Computed values

The (100) surface of Ba2Pt2In (C2/c) (10.1 Å film) was studied in r2SCAN+D3(BJ)-ATM (remark: doubtful: it includes the strain energy of another functional's geometry), where its surface formation energy equals 0.7 J/m². Within SG4, the (010) surface of ZrCoSi (P21/m) (5.7 Å film) is found to have a computed band gap of 0.0 eV. Within r²SCAN, a RhLaBa2O6(110) slab (Fm-3m) (6.0 Å film) is found to have a maximum site-projected spin moment of 0.888 μB. Within BEEF-vdW, FeHfGe (I4/mmm) is found to have a net spin moment of 0.7 Bohr magnetons per atom. Pb5SSe2Te2 (I4mm) was studied in r²SCAN, where its formation energy per atom equals -0.6 eV per atom. Zr2TiIr2In3 (Amm2) was studied in PBEsol, where its DOS within ~0.2 eV of EF equals 0.396 states/eV per atom, its Voigt–Reuss–Hill shear modulus equals 61.46 GPa, its polycrystalline Young's modulus (Hill) equals 161.0 GPa, its isotropic Poisson ratio (VRH) equals 0.310, its isotropic aggregate VP equals 4.604 km/s and its polycrystalline shear wave velocity equals 2.415 km/s. Within PBEsol, Na substituting for Pd (site 1 of 3) in vysotskite (PdS) (P42/m) (12.5% Na) is found to have a computed E_gap (HOMO-LUMO) of 0.000 eV. a ZnP2(010) slab (Pna21) (7.6 Å film) was studied in PBEsol, where its surface formation energy equals 1.1 J/m². Within r2SCAN+rVV10, Ti substituting for In in InGaAl2P4 (Amm2) (1 in 4) is found to have a net spin magnetisation per cell of 1 μB and a maximum site-projected spin moment of 0.783 μB. Within HISS, an AgP3O8(110) slab (C2/m) (12.3 Å film) is found to have a computed minimum vertical band gap of 5.303 eV. In-site Ga in SnInAu (F-43m) (1 in 8) was studied in SG4 (remark: doubtful: it includes the strain energy of another functional's geometry), where its energy of substitution equals 0.1 eV. Within PBEsol, Rb5Cl4I (C2/m) is found to have a Voigt–Reuss–Hill shear modulus of 7.59 GPa, a polycrystalline Young's modulus (Hill) of 19.49 GPa, an isotropic Poisson ratio (VRH) of 0.284, an isotropic aggregate VP of 2.849 km/s and a polycrystalline shear wave velocity of 1.565 km/s. Within optB88-vdW, CuZnMg5Ca (Imm2) is found to have a DOS within ~0.4 eV of EF of 0.476 states/eV per atom. A neutral vacant La site in AgLaOSe (P4/nmm) (32-atom cell) was studied in r2SCAN+rVV10, where its computed maximum gap around the Fermi energy equals 1.750 eV and its computed E_gap (HOMO-LUMO) equals 0.000 eV. Within r²SCAN, a neutral P vacancy (site 1 of 2) in Al4NP2As (Pmm2) (32-atom cell) is found to have a mean radial displacement of the defect's first coordination shell (positive outward) of -0.177 Å and a greatest distance moved by any host atom of 0.438 Å. Pd2Te3 (R-3) was studied in r²SCAN, where its cell length a equals 7.097 Å, its unit cell dimension c equals 16.87 Å, its D_calc equals 8.065 g/cm^3, its average nearest-neighbor distance equals 2.719 Å and its minimum distance between any two atoms equals 2.711 Å. Within r²SCAN, O-site F in La5Si3O (P63/mcm) (1 in 4) is found to have an energy of substitution of 0.2 eV. Within PBEsol, a Pt2RhGe4(010) slab (C2/m) (6.7 Å film) is found to have a computed band gap of 0.0 eV. Cu-site Sn (site 2 of 2) in enargite-type Cu3SbS4 (1 in 12) was studied in HSE06, where its energy of substitution equals 1.5 eV. Within PBEsol, the (110) surface of Hf5Rh4Cu (P4/mmm) (4.6 Å film) (remark: doubtful) is found to have a DOS within ~0.2 eV of EF of 0.759 states/eV per atom. Within SevenNet-l3i5+D3(BJ) (machine-learned potential), a neutral vacant Cd site (site 4 of 6) in Cd6S4SeTe (P3m1) (36-atom cell, from the pure elements) is found to have a formation enthalpy of 2.6 eV. Sr-site La (next to 3 Au and 4 Cu) in CuAuSr2 (P21/m) (1 in 16) was studied in r2SCAN+SOC, where its DOS within ~0.4 eV of EF equals 0.550 states/eV per atom. A neutral Al vacancy in Ga2AlNAs2 (Cm) (36-atom cell) was studied in r²SCAN (remark: doubtful: the result may have an error that comes from the set-up or the analysis), where its mean radial displacement of the defect's first coordination shell (positive outward) equals 0.281 Å. Within HSE06, Pb3SSe2 (C2/c) (remark: doubtful) is found to have a conduction-band effective mass of 0.16 m₀.